First-principles data

formula; space group; case; functional; remark; computed surface band gap [eV]
yttrium metaphosphate; #11; (001) surface plane, terminated by YO over O and 2 O; r²SCAN; -; 4.59
Ca5Al2Si3O14; C2/c; (10-1) surface, ending in Si over CaO; r²SCAN; -; 4.34
BaZrSi2O7; P21/c; (100) surface, ending in O over O and Si; r²SCAN; -; 4.64
AlSiO3(OH); P21/c; (10-2) surface, ending in O over O and SiH; r²SCAN; -; 5.94
zinc-blende MnSe; F-43m; (100) surface, ending in half a plane of Mn over Se; r²SCAN; -; 1.18
C7H3AgN2O6; #14; (011) surface plane, terminated by O (out of CO2) over O (out of C3O2), N, O, CH, H, CON, C, H, C3O (out of C3O2), CO (out of CO2) and CNH; r2SCAN+rVV10; -; 1.03
ordered Cd0.5Zn0.5Se; #122; (110) surface plane, terminated by Se over CdZn; r2SCAN+rVV10; -; 1.36
ZnSrPF; #129; (102) surface plane, terminated by ZnF over SrP; r²SCAN; -; 1.03
ilmenite-type VCuO3; #148; (20-25) surface plane, terminated by 2 O over Cu; r²SCAN; -; 0.71
Ho2SrS4; #62; (001) surface plane, terminated by S over S and Sr; r²SCAN; 4f levels left out; 2.08
alpha-calcium borohydride; #70; (011) surface plane, terminated by B over 3 H; r²SCAN; -; 5.38
gadolinium aluminate perovskite; -; (010) surface plane, terminated by a half-occupied layer of GdO over O; r²SCAN; -; 3.21